We ran DFT (PBE) on ordered AlP₀.₈As₀.₂ in I4̄m2 (remark: doubtful) and found that its mean electron mass is 0.35 electron masses. When ordered In₀.₂₅Ga₀.₇₅Se in Cm (+0.8% (100) biaxial strain) is calculated with GLLB-SC, the mean electron mass is 0.13 electron masses. We ran DFT (LDA) on Sn₂Ge₂SSe₃ in Pm and found that its mean electron mass is 0.23 electron masses. We ran optB88-vdW on hexagonal boron nitride and found that its mean electron mass is 0.55 electron masses. We ran RPBE on Ba2TiSnO6 in P4/mmm (+3% biaxial strain in the (001) plane) and found that its mean electron mass is 0.29 electron masses. We ran DFT (PBE) on In₂GaAl₃P₆ in Cm and found that its mean electron mass is 0.37 electron masses. We ran rev-vdW-DF2 on Hf₃N₂O₃ in Cmcm (uniaxial strain ε = +1.5% along [001]) and found that its mean electron mass is 0.90 electron masses. When Ti₂N₂O in Cmc2₁ is calculated with DFT (PBEsol), the mean electron mass is 0.91 electron masses.